Calculated properties

1. 4H-SiC in P63mc, P on Si's site next to interstitial C, 4H polytype, charge +1, spin 1, on the hexagonal site of Si, about Cs symmetry: DD-PBE0 on HSE06 geometries summed spin population Σρ(C) 1.63 electrons, summed spin population Σρ(P) 0.09 electrons, summed spin population Σρ(Si) 0.28 electrons